Simulation summary

Q: What does r2SCAN give for Hf2Al3C4 (space group P63/mmc, no. 194)?
A: The formation energy is -0.63 eV per atom.

Q: What does r²SCAN+rVV10 give for the (11-22) surface of PaZr2 (space group P-6m2)?
A: The work function is 3.73 eV.

Task: estimate the HSE06 result for TiSnO3 (space group R-3).
Answer: formation energy -2.42 eV per atom

Q: What does r2SCAN give for Hf3Ru3GeAs2 (space group P-62m, no. 189)?
A: The shear modulus is 93 GPa and the Young's modulus is 243 GPa.

Q: What does r2SCAN give for Cs6Ge2O7 (space group P21/c, no. 14)?
A: The net magnetic moment is 0.00 μB per atom.

Task: estimate the r2SCAN result for Ti2PbC MAX phase.
Answer: density 8.39 g/cm³, energy above competing phases -33 meV/atom, cohesive energy 5.63 eV/atom and states at Fermi level 0.51 per eV per atom
When it is measured, the density is 8.55 g/cm³ (theoretical density from lattice parameters).

Task: estimate the the study of doping limits (r²SCAN, against HSE06's band edges) result for MgAs2 (space group I4122, no. 98).
Answer: n-type doping limit below the conduction-band bottom -0.28 eV, p-type doping limit above the valence-band top 0.13 eV and lower doping limit -0.28 eV

Task: estimate the r2SCAN result for TaNb2Ru3 (space group Pmma, no. 51).
Answer: volume 15.8 Å³ per atom

Q: What does r2SCAN give for ThGaGe (space group I41md) (no spin)?
A: The bulk modulus is 87 GPa.

Q: What does a learned potential (on structures that it relaxed and DFT didn't) give for inverse spinel Zn2SnO4 (space group Imma) (ion: H, by: interstitial, directions: 1)?
A: The migration barrier for interstitial H along the easiest path, by a learned potential is 0.258 eV.

Q: What does r2SCAN give for CaBi4O8 (space group P-1)?
A: The net magnetic moment is 0.00 μB per atom.

Q: What does HSE06 give for monoclinic argentic oxide?
A: The net magnetic moment is 0.00 μB per atom.

Task: estimate the r2SCAN result for Ga4TiO8 (space group Cmc21, no. 36) (spin-restricted).
Answer: calculated least direct gap 3.59 eV

Task: estimate the LDA result for CuAl5 (space group P4/mmm, no. 123).
Answer: net magnetic moment 0.00 μB per atom

Task: estimate the r²SCAN+rVV10 result for the (100) surface of NaNdPt4 (space group F-43m).
Answer: work function 3.75 eV

Task: estimate the PBEsol result for the (010) surface of IrGe (space group Pnma).
Answer: surface energy 1.82 J/m²